First-principles data

amorphous InGaZnO4, Zn atom (bonded to 3 O; to 4 O without the defect; 1.56 Å from the defect) at an O vacancy (charge 0; the missing O was bonded to 3 In and 1 Zn; nearest metals Zn at 1.6 Å, In at 1.6 Å, In at 2.3 Å, In at 2.5 Å and Ga at 3.6 Å); DFT-r2SCAN (remark: not checked against measurements; a learned potential made the glass; with the core hole its sign may differ); initial-state Zn 1s binding-energy shift (relative to its element's mean in the defect-free film) 0.83 eV; initial-state Zn 1s binding-energy shift (relative to the same atom without the defect) 0.80 eV